DFT results

glassy InGaZnO4, Ga atom (bonded to 4 O at 1.80 to 1.87 Å), melt-quench model no. 3, without defects by DFT-r2SCAN (remark: such values missed their lab check; a learned potential made the glass) => quadrupole coupling C_Q of ⁷¹Ga 16.4 MHz, field-gradient asymmetry η 0.77